1. NiPtAl6 in P-6m2: PET-OMat-S (machine-learned potential) wavenumber of the lowest-lying optical phonon at the Brillouin zone centre (negative if imaginary) -185.9 cm^-1
2. TaMo3S8 in P-6m2, (0001) biaxial strain, ε = +1.5%: LDA DOS within ~0.4 eV of E_F 0.179 states/eV per atom
3. As2Te3 (arsenic(III) telluride) in C2/m, [100] axis strained by +1.6%, remaining dimensions unchanged: PBEsol+D3 (remark: doubtful: the gap is so narrow that the bands may be crossed or inverted) computed VBM–CBM gap 0.1 eV; vs observed: unstrained As2Te3 (C2/m): band gap = 1.0 eV (298 K)
4. NaLaZr2O6 in Cmmm: PBE volume per atom 14 Å³/atom